[r2SCAN] amorphous oxide of In and Ga in the atomic ratio 1:2, O atom (bonded to 3 Ga; 3.78 Å from the defect) at interstitial H (charge +1; as a hydroxyl; nearest metals Ga at 2.4 Å, Ga at 2.5 Å, In at 3.0 Å, Ga at 3.2 Å and Ga at 3.3 Å) (remark: such values missed their lab check; a learned potential made the glass; includes a lasting rearrangement of the glass): quadrupole coupling C_Q of ¹⁷O = 4.21 MHz, field-gradient asymmetry η = 0.58
[BEEF-vdW on rev-vdW-DF2 geometries] bare Rh(111) surface, ordered monolayer of the thiol C12H23F3S (R-SH → RS* + ½ H2, R = 12,12,12-trifluorododecyl), 4.02 molecules/nm², 1 per cell (remark: not checked against measurements): reaction energy per molecule (from the uncoated surface and the gas, negative if favourable) = -2.40 eV, work function of the uncoated surface = 5.36 eV
[r2SCAN] amorphous In-Ga-Zn oxide (In:Ga:Zn = 2:3:1), Zn atom (bonded to 4 O; 2.84 Å from the defect) at an O vacancy holding one H (charge +1; as H on metal; the missing O was bonded to 1 In, 2 Ga and 1 Zn; nearest metals Ga at 1.8 Å, Zn at 2.2 Å, In at 2.4 Å, Ga at 3.1 Å and Zn at 3.5 Å) (remark: not checked against measurements; a learned potential made the glass; includes a lasting rearrangement of the glass; without the cell's charged background, about 0.2 eV higher per unit of positive charge; with the core hole its sign may differ): initial-state Zn 1s binding-energy shift (relative to its element's mean in the defect-free film) = -0.08 eV, initial-state Zn 1s binding-energy shift (relative to the same atom without the defect) = 0.09 eV
[r2SCAN+rVV10] amorphous SiOCN network in which 11% of the atoms are hydrogen (simulation cell Si40O40N18C10H14), reaction Si-O + HCl → Si-Cl + H-O of one molecule with one Si-O bond, single typical site: bond length 1.6 Å, Si under attack with 4 O neighbors, departing O with 2 Si neighbors and a bond angle of 142° (remark: the glass is a bond-switching model): zero-point correction to the energy of the molecule beside the bond before it reacts (relative to the free gas and the empty glass) = 0.06 eV
[r2SCAN] a-In–Ga–Zn–O with cation ratio In:Ga:Zn = 1:1:4, Zn atom (bonded to 4 O; 2.50 Å from the defect) at interstitial H (charge -1; as a hydroxyl; nearest metals Zn at 2.5 Å, Zn at 2.5 Å, Zn at 2.5 Å, Zn at 2.8 Å and Ga at 3.2 Å) (remark: not checked against measurements; a learned potential made the glass; it may ionize in a larger cell; metals trap two of the electrons, and in HSE06 such forms are almost never as stable as charge +1; without the cell's charged background, about 0.2 eV higher per unit of positive charge; with the core hole its sign may differ): initial-state Zn 1s binding-energy shift (relative to its element's mean in the defect-free film) = -0.12 eV, initial-state Zn 1s binding-energy shift (relative to the same atom without the defect) = 0.29 eV
[PBE0-D3(BJ)//ωB97X-D3(BJ)] gas-phase dissociative electron capture by Pd(OH)[MeC(NMe)2] yielding [MeC(NMe)2]⁻ and neutral Pd(OH), Me-amd: N,N'-dimethylacetamidinato (remark: not checked against measurements): thermochemical threshold energy at 0 K = 1.14 eV
[optB86b-vdW on r2SCAN geometries] MoC (space group P-6m2), nickel diffusion by exchange with a vacancy, substitutional on the C site, paired with a C vacancy, chemical potentials limited by the elemental phases or spontaneous vacancy formation, competing compounds neglected (remark: the same calculation in r2SCAN missed its lab check; diffusion in real samples may be far faster): activation energy of diffusion with equilibrium vacancies (Mo-rich) = 3.26 eV, activation energy of diffusion with equilibrium vacancies (C-rich) = 3.71 eV
[HISS] HfO2 (space group Pca21), La on Hf's site, net spin 3 μB at charge +2 and 2 μB at charge +1 (remark: the same atoms are lower as another defect; the spin is unsure; the host itself traps this carrier about as well; this method missed its lab check): transition level above valence band (+2/+1) = 0.80 eV, transition level below conduction band (+2/+1) = 6.17 eV
[HISS] near-interface Si dangling bond with three O neighbours in SiO2/Si(001) (model 4), 3.3 Å into the amorphous SiO2 from interface 1, total charge 0, reaction: Si• + H2O → Si-OH + H (remark: one path at one site in one model; the bonds that change differ from those named; only one step of a longer route, starting from an intermediate; not checked against measurements): energy of the final state relative to the neutral dangling bond alone and H2O in the gas = -0.61 eV
[LC-ωPBE-D3(BJ)/SMD//B3LYP-D4] the aqueous cleavage of the Si-P bond of SiF3-PH2 (a cluster model of phosphorus-doped silicon) by HF2⁻, 3 further explicit waters, etchant at 1 mol/L, associative path (remark: this method missed its lab check; no saddle was found, so a constrained structure stands in for it; in ωB97M-V/SMD it lies below a neighboring minimum, so is no barrier from that side): Gibbs energy of the first transition state relative to the separated reactants (Si-F forms, 25 °C) = 32.1 kJ/mol
[RPBE//r2SCAN+rVV10] fivefold site of ScF3(100), ligand transfer F* + Al(CH3)3 → CH3* + AlF(CH3)2, which hands CH3 to a top Sc atom (originally bonded to 5 F; already with 1 CH3 in place of as many F), surface area of 1.62 nm² per cell (remark: not checked against measurements): adsorption energy before reaction (negative if bound) = -0.39 eV, reaction energy (from the separated reactants to the separated products) = 1.49 eV, reaction energy (from the separated reactants to the adsorbed products, before desorption) = 0.49 eV, desorption energy of the gaseous product = 1.00 eV
[RPBE on r2SCAN geometries] TiB2 (space group P6/mmm), chromium diffusion by exchange with a vacancy, substitutional on the Ti site, paired with a Ti vacancy, chemical potentials limited by the elemental phases or spontaneous vacancy formation, competing compounds neglected (remark: the same calculation in r2SCAN missed its lab check; may not be converged with the cell's size; diffusion in real samples may be far faster): activation energy of diffusion with equilibrium vacancies (Ti-rich) = 9.99 eV, activation energy of diffusion with equilibrium vacancies (B-rich) = 6.89 eV
[HSE06 on r2SCAN geometries] amorphous oxide of In and Zn in the atomic ratio 1:3, O atom (bonded to 1 In and 3 Zn; 2.96 Å from the defect) at an O vacancy holding one H (charge +1; as H on metal; the missing O was bonded to 1 In and 3 Zn; nearest metals Zn at 1.8 Å, In at 2.1 Å, Zn at 2.5 Å, Zn at 2.6 Å and Zn at 2.9 Å) (remark: such values missed their lab check; a learned potential made the glass): quadrupole coupling C_Q of ¹⁷O = 4.15 MHz
[HISS] alpha-quartz SiO2 (space group P3_221), P_Si-H_i complex, μ_tot(q = +2) = 0 μB, μ_tot(q = +1) = 1 μB (remark: it has rearranged away from the named sites; one charge is never the lowest (negative U); the pair isn't bound at some charges; one vibration describes it poorly; such barriers missed their lab check, and real ones can be far lower): classical capture barrier from the configuration-coordinate curves (hole capture at charge +1) = 0.04 eV
[r2SCAN ΔSCF on r2SCAN+rVV10 geometries] bare (0001)-oriented β-Si3N4 surface, O atom (bonded to C; O-C 1.13 Å) of intact adsorbed Mo(CO)6, adsorption density 0.67 nm⁻² (remark: not checked against measurements; the surface is metastable, as it has a lower form; at best metastable, as a reacted form is lower; less sure, as electrons probably drifted into a level that the hole pulls down): core-level O 1s binding-energy shift (relative to O bonded to C in gaseous hexacarbonylmolybdenum) = 0.02 eV, final-state (screening) part of the O 1s shift (relative to O bonded to C in gaseous hexacarbonylmolybdenum) = -0.88 eV
[HSE06 + transition-state theory with a kT/h prefactor] Ge dangling bond, two Ge and one Si backbonds, near the SiO2/Si0.25Ge0.75(001) interface with relaxed Si0.25Ge0.75, 0.5 Å into the Si0.25Ge0.75 from interface 2, total charge 0, reaction: Ge• + NH3 → Ge-NH2 + H (remark: one path at one site in one model; the bonds that change differ from those named; the released atom ends up bonded, not free; an end point may not be fully relaxed; not checked against measurements): log10 of the zero-point-corrected reverse rate per second (at 125 °C) = 8.1, log10 of the zero-point-corrected reverse rate per second (at 400 °C) = 10.3
[r2SCAN ΔSCF on r2SCAN+rVV10 geometries] bare (110) face of InP, O atom (bonded to Mo, and to In of the surface; one of 2 alike) of intact adsorbed MoO2Cl2, adsorption density 0.68 nm⁻² (remark: not checked against measurements; less sure, as electrons probably drifted into a level that the hole pulls down): core-level O 1s binding-energy shift (relative to O bonded to Mo in gaseous MoO2Cl2) = -2.61 eV, final-state (screening) part of the O 1s shift (relative to O bonded to Mo in gaseous MoO2Cl2) = -2.40 eV
[r2SCAN] NiSi2 (space group Fm-3m), Ga on Si's site (remark: not checked against measurements): solution energy (against bulk Ga and bulk Si) = -0.37 eV
[PBE0-D3(BJ) on r2SCAN+rVV10 geometries] a-HfSiO4, reaction Si-O + CH3OH → Si-OCH3 + H-O of one molecule with one Si-O bond, one reaction site chosen for a low transition state: 1.6 Å bond, attacked Si 4-fold coordinated by O, leaving O linked to 1 Si and 1 Hf at 151° from the bond (remark: a learned potential made the glass; the attacked bond doesn't fully break): theoretical gap of the cell at Γ (at the transition state) = 6.20 eV, theoretical gap of the cell at Γ (in the product) = 6.60 eV
[r2SCAN] Sn replacing Si at the (211) twin in C11b-structured WSi2, solute on the Si site 2.0 Å away from the interface plane, boundary area of 0.85 nm² per solute atom (remark: not checked against measurements): segregation energy from a substitutional site in bulk WSi2 (negative if bound) = 0.15 eV
[r2SCAN+rVV10] a-ZnSnO3, reaction Sn-O + NH3 → Sn-NH2 + H-O of one molecule with one Sn-O bond, at a representative 2.06 Å Sn–O bond, with the attacked Sn coordinated by 6 O, and the leaving O by 2 Zn and 2 Sn at 91°, 98° and 104° to that bond (remark: barely checked against measurements; a learned potential made the glass; other bonds change too; probably about 0.2 eV too low, to judge by coupled cluster on molecules; the search is unsure in glasses with a metal; the attacked bond doesn't fully break; includes a lasting rearrangement of the glass): transition-state energy (relative to the free gas and the empty glass) = 2.05 eV
[r2SCAN] amorphous oxide of Ga and Zn in the atomic ratio 5:1, O atom (bonded to 2 Ga and 1 Zn; 2.35 Å from the defect) at interstitial H (charge -1; as H on metal; nearest metals Ga at 1.6 Å, Ga at 2.6 Å, Ga at 2.7 Å, Ga at 2.8 Å and Zn at 2.9 Å) (remark: such values missed their lab check; a learned potential made the glass; usually not the lowest form at this charge): quadrupole coupling C_Q of ¹⁷O = 5.05 MHz, field-gradient asymmetry η = 0.70
[r2SCAN] amorphous oxide of In and Zn in the atomic ratio 1:2, Zn atom (bonded to 4 O at 1.94 to 2.06 Å), no defects, quench #6 (remark: such values missed their lab check; a learned potential made the glass): quadrupole coupling C_Q of ⁶⁷Zn = -24.2 MHz, field-gradient asymmetry η = 0.40
[PBEsol on HSE06 geometries] monoclinic ZrO2, Cl_O-Mg_Zr complex, charge -2, spin 1/2, on the O site with 3 Zr at a mean 2.09 Å, about C1 symmetry, nucleus: Zr with 7 O at 2.07 to 2.27 Å, 3.18 Å from the atom with the most spin (remark: hardly checked against measurements for such a metal; much of the isotropic part may be the PAW potential's error; the isotropic part is numerically unsure by about 3 MHz; the orbital term is left out, and may be large; the isotropic part lacks core polarization): isotropic ⁹¹Zr hyperfine coupling a = 22.6 MHz
[r2SCAN+rVV10//rev-vdW-DF2] decomposition of MoO2Br2* to MoO2Br* + Br* over silicon-terminated tetragonal MoSi2(112) with preadsorbed molybdenum (19.4 atoms/nm²), in-plane cell area 1.24 nm² (remark: the same calculation in rev-vdW-DF2 missed its lab check on clean surfaces' barriers; the surface itself rearranges; an adsorbed state may be short-lived; it may split as it lands; the layer rearranges into a lower form than its reference; only an estimate, as no saddle converged): activation barrier from the adsorbed reactant = 0.33 eV
[DD-r2SCAN] InGaZnO4 (space group P2/m), N on O's site next to interstitial H, with its cations ordered, on the O site with 2 Ga + 2 Zn neighbours at a mean 2.03 Å, net spin 1 μB at charge +3 and 0 μB at charge +2, in a metastable form at charge +2 (remark: one charge is never the lowest (negative U); the pair isn't bound at some charges; such values missed their lab check): relaxation energy (charge +3, from the geometry of charge +2) = 1.41 eV, Huang Rhys factor (charge +3, from the geometry of charge +2) = 52, effective phonon energy (charge +3, along the +3/+2 configuration coordinate) = 24 meV, relaxation energy (charge +2, from the geometry of charge +3) = 1.61 eV, Huang Rhys factor (charge +2, from the geometry of charge +3) = 48, effective phonon energy (charge +2, along the +3/+2 configuration coordinate) = 30 meV
[DD-PBE0 on HSE06 geometries] wurtzite GaN (space group P63mc), Re on Ga's site, charge +3, spin 1/2, about Cs symmetry, nucleus: Ga with 4 N at 1.91 to 2.09 Å, 3.29 Å from the atom with the most spin: quadrupole coupling eQVzz/h of ⁶⁹Ga = 48.7 MHz, net spin on the atom (in its Voronoi cell) = 0.002 electrons
[r2SCAN] a-HfO2/a-Al2O3 interface with a nearby oxygen vacancy, depth in a-HfO2 = 0.9 Å, relative to interface 1 (remark: one site in one model; a metastable level in HSE06; the defect moves or rebonds away from this site; a nearby site is lower; a lower state of another sort isn't counted; a lower structure may be missing; the same calculation in HSE06 missed its lab check): transition level above valence band of amorphous HfO2 (+2/+1) = 4.09 eV
[r2SCAN] a-In–Ga–Zn–O with cation ratio In:Ga:Zn = 2:1:3, Zn atom (bonded to 3 O; 3.65 Å from the defect) at an O vacancy (charge +2; the missing O was bonded to 2 Ga and 1 Zn; nearest metals Ga at 1.4 Å, Zn at 2.2 Å, Ga at 2.5 Å, Zn at 2.7 Å and Zn at 2.8 Å) (remark: not checked against measurements; a learned potential made the glass; includes a lasting rearrangement of the glass; without the cell's charged background, about 0.2 eV higher per unit of positive charge; with the core hole its sign may differ): initial-state Zn 1s binding-energy shift (relative to its element's mean in the defect-free film) = 1.08 eV, initial-state Zn 1s binding-energy shift (relative to the same atom without the defect) = 0.09 eV
[transition-state theory on r2SCAN+rVV10] Ge(111), with one H on each top Ge atom, etch step (*Ge)3Ge(OCH3) + H2O(g) → (*Ge)2Ge(OCH3)(OH) + *GeH (H2O breaking the Ge-Ge back bond), 1.25 nm² cell (remark: this method missed its lab check on barriers): log10 of the rate of crossing the barrier in s⁻¹ (from the gas at 1 Torr, per free site, 25 °C) = -25.2, log10 of the rate of crossing the barrier in s⁻¹ (from the gas at 1 Torr, per free site, 250 °C) = -13.4, log10 of the rate of crossing the barrier in s⁻¹ (from the gas at 1 Torr, per free site, 600 °C) = -6.9, log10 of the rate constant of crossing the barrier in s⁻¹ (from the adsorbed state, 25 °C) = -21.1, log10 of the rate constant of crossing the barrier in s⁻¹ (from the adsorbed state, 250 °C) = -7.2, log10 of the rate constant of crossing the barrier in s⁻¹ (from the adsorbed state, 600 °C) = 0.2
[HISS] 4H-SiC (space group P63mc), P on C's site next to interstitial H, on the quasi-cubic site of C, net spin 1 μB at charge +1 and 0 μB at charge 0, in a metastable form at charge +1 (remark: one charge is never the lowest (negative U)): mass-weighted displacement ΔQ between the charge states (+1/0) = 1.04 amu^½ Å, largest displacement of an atom between the charge states (+1/0) = 0.21 Å
[LAK on r2SCAN geometries] a-In–Ga–Zn–O with cation ratio In:Ga:Zn = 3:1:2, In atom (neighbours O at 2.13, 2.16, 2.16, 2.24, 2.27 and 2.28 Å; nearest metal Ga at 2.94 Å; 1.95 Å from the defect) at an O vacancy (charge +2; the missing O was bonded to 2 In, 1 Ga and 1 Zn; nearest metals In at 1.9 Å, Ga at 2.0 Å, In at 2.6 Å, In at 2.9 Å and Zn at 3.2 Å) (remark: such values missed their lab check, which had only other elements; a learned potential made the glass; includes a lasting rearrangement of the glass): quadrupole coupling C_Q of ¹¹⁵In = 235 MHz, field-gradient asymmetry η = 0.58